First-principles data

* monoclinic Ni$_{7}$Ta$_{3}$ (11-2) surface [C2/m], nonmagnetic calculation: r²SCAN+rVV10 specific surface energy 2.94 J/m2